DFT results

alpha-quartz GeO₂, -1.6% uniaxial deformation along [1-100]; HSE12s; calculated direct gap E_g,dir 5.937 eV; vs observed: unstrained GeO2 (hexagonal, quartz type, P3121): band gap 6.6 eV